{"formula": "uncovered (111) face of rhodium", "case": "Ru atom (in C5H5Ru; bonded to 5 C, and to 3 Rh of the surface) of reacted RuCp2 (split into C5H5Ru (on Rh) and C5H5 (on Rh)), coverage 1.01 × 10¹⁴ cm⁻²", "xc": "r2SCAN+rVV10", "remark": "other products may be lower", "length of the shortest ruthenium–carbon bond [angstrom]": 2.23, "longest Ru–C bond [angstrom]": 2.24, "minimum Ru–Rh bond distance to the substrate [angstrom]": 2.43, "d_max(Ru–Rh_surf) [angstrom]": 2.45, "height along the surface normal, measured from the adsorbate-free slab's topmost heavy atom [angstrom]": 1.8}
{"formula": "F-terminated monoclinic HfO2(001) (7.6 bridging F/nm²)", "case": "Ru atom (bonded to 10 C) of intact adsorbed Ru(EtCp)2, coverage 0.95 × 10¹⁴ cm⁻²", "xc": "r2SCAN+rVV10", "remark": "one of several forms of this termination; the surface is metastable, as it has a lower form", "length of the shortest ruthenium–carbon bond [angstrom]": 2.16, "longest Ru–C bond [angstrom]": 2.20, "height along the surface normal, measured from the adsorbate-free slab's topmost heavy atom [angstrom]": 3.6}